Computed values

interstitial C at the coincidence interface of Si-terminated CoSi2(111) with Ta-terminated WC-type TaN(0001) (one solute atom per 0.86 nm², matched at 7:12 surface cells, rotated by 10.9°, TaN strained by -2.2% and -2.2%) was studied in PBEsol (remark: the same calculation in r2SCAN missed its lab check; an idealized interface, with no sites tried inside the TaN; the conductor would break within itself first), where its Rice-Wang strengthening energy per solute atom (positive = strengthening, negative = embrittling), solute remaining on the CoSi2 surface equals 1.17 eV.
Within r²SCAN + harmonic transition-state theory, oxygen hopping between interstitial positions in Zr in P63/mmc (approximately isotropic, value for the fastest direction, H2O and H2 at 1 bar each, hypothetical dilute solid solution with no compound phases) (remark: this method missed its lab check on diffusivities; beyond the dilute limit, so only a formal value) is found to have a log₁₀ of the permeability Φ (atoms m⁻¹ s⁻¹) at 100 °C of 43.5, a log₁₀ of the permeability Φ (atoms m⁻¹ s⁻¹) at 400 °C of 33.3 and a log₁₀ of the permeability Φ (atoms m⁻¹ s⁻¹) at 800 °C of 28.7.
Within HSE06 on r²SCAN geometries, an O atom (bonded to 4 In; 3.79 Å from the defect) at interstitial H (charge +1; as a hydroxyl; nearest metals In at 2.6 Å, Zn at 2.7 Å, In at 2.8 Å, Ga at 3.0 Å and In at 3.1 Å) in amorphous InGaZnO4 with a low mass density of 5.53 g cm⁻³ (remark: such values missed their lab check; a learned potential made the glass) is found to have a C_Q (e²qQ/h) of ¹⁷O of 1.73 MHz.
the gas-phase ion-pair dissociation e⁻ + NbI2 → NbI⁺ + I⁻ + e⁻ was studied in CCSD(T)//ωB97X-D3(BJ) (remark: not checked against measurements), where its 0 K thermochemical threshold energy equals 7.62 eV.
Within LAK, bct In (remark: not checked against measurements) is found to have a specific Sharvin conductance, (001) plane of 1.10 ×10¹⁵ S/m², a specific Sharvin conductance, (100) plane of 0.966 ×10¹⁵ S/m², a specific Sharvin conductance, (110) plane of 1.04 ×10¹⁵ S/m², a specific Sharvin conductance, (101) plane of 1.02 ×10¹⁵ S/m², a specific Sharvin conductance, (111) plane of 1.03 ×10¹⁵ S/m² and an average Sharvin conductance per unit area over all plane orientations of 1.03 ×10¹⁵ S/m².
A C atom (bonded to 3 H and Pt; one of 2 alike) of gaseous (1,5-cyclooctadiene)dimethylplatinum (PtMe2(cod)) (molecule in isolation) was studied in RPBE ΔSCF on r²SCAN+rVV10 geometries (remark: its lab check passed, but lacked some of these elements), where its carbon 1s ionisation energy referred to the vacuum level and calibrated against one measured line equals 288.78 eV and its ΔBE(C 1s) vs. gas-phase CH4 (reference C bonded to 4 H) equals -2.07 eV.
O vacancy with added N near the amorphous HfO2/amorphous InGa3Zn2O8 interface (z = 2.0 Å into amorphous HfO2, with z = 0 at interface 1) was studied in TASK (remark: one site in one model; includes a wider rearrangement of the stack; the same calculation in HSE06 missed its lab check), where its E(+4/-1) − EV, with EV of amorphous InGa3Zn2O8 equals 1.88 eV.
gaseous InFBr⁺ (singlet, cation of: bromofluoroindium) was studied in ωB97X-D3(BJ), where its In-F internuclear distance equals 1.857 Å, its In-Br internuclear distance equals 2.315 Å and its Br–In–F angle equals 180 °.